According to WC, neutral antisite magnesium on the selenium sublattice (site 2 of 2) in MgZn₅Se₂Te₄ (P3m1, #156) (36-atom supercell, elemental reference states) (remark: doubtful: it includes the strain energy of another functional's geometry) has a formation energy of 4.32 eV.
According to r2SCAN, a neutral interstitial lithium atom in Mg₂Cd₃Se₂Te₃ (Cm, #8) (30-atom supercell, elemental reference states) (remark: doubtful) has a formation energy of 0.42 eV.
At the LDA level, neutral antisite gallium on the aluminum sublattice (site 2 of 2) in Ga₄Al₂P₃As₃ (Pm, #6) (24-atom supercell, elemental reference states) (remark: doubtful: it includes the strain energy of another functional's geometry) shows a formation energy of 0.40 eV.
According to HSE06, a neutral La vacancy (site 2 of 4) in H-type La2Si2O7 (P-1) (44-atom cell, from the pure elements) (remark: doubtful: it includes the strain energy of another functional's geometry) has a formation energy of 15.29 eV.
At the r2SCAN+SOC level, neutral antisite titanium on the hafnium sublattice in HfTi₃C₂ (P3̄m1, #164) (36-atom supercell, elemental reference states) (remark: doubtful: it includes the strain energy of another functional's geometry) shows a formation energy of 0.07 eV.
According to HSE06, neutral antisite tin on the antimony sublattice in Cd₂Sn₂As₃Sb (C2, #5) (32-atom supercell, elemental reference states) (remark: doubtful: it includes the strain energy of another functional's geometry) has a formation energy of 1.04 eV.
At the BEEF-vdW level, a neutral Sc vacancy in CaSc2SiN4 (Cmcm) (48-atom cell, from the pure elements) (remark: doubtful: it includes the strain energy of another functional's geometry) shows a formation energy of 9.25 eV.
At the r2SCAN level, a neutral bismuth self-interstitial in Mg₄Bi₃ (I4̄3d, #220) (28-atom supercell, Bi-rich conditions) shows a formation energy of 1.20 eV.
According to rev-vdW-DF2, a neutral Li vacancy in NaLi2AcP2 (P-3m1) (54-atom cell, from the pure elements) (remark: doubtful: it includes the strain energy of another functional's geometry) has a formation energy of 1.69 eV.
At the MS1 level, a neutral Y vacancy (14-fold site) in Y3RhZn2 (P4/mmm) (24-atom cell, from the pure elements) (remark: doubtful: it includes the strain energy of another functional's geometry) shows a formation energy of 2.45 eV.
At the PBEsol level, a neutral silicon vacancy in Zr₄C₃Si (P6₃/mmc, #194) (64-atom supercell, elemental reference states) (remark: doubtful) shows a formation energy of 2.23 eV.
At the PBEsol level, a neutral copper vacancy in CaCuZnAl (R3m, #160) (32-atom supercell, elemental reference states) shows a formation energy of 0.86 eV.